{"formula": "β-Nb2C", "sg": "P-31m", "xc": "HISS", "density of states within about 0.4 eV of the Fermi level [states/eV per atom]": 0.313}
{"formula": "GaAu2CaGe", "sg": "P4/nmm", "case": "neutral Au on the Ge site, simulation box of 30 atoms", "xc": "LDA", "density of states within about 0.4 eV of the Fermi level [states/eV per atom]": 0.413}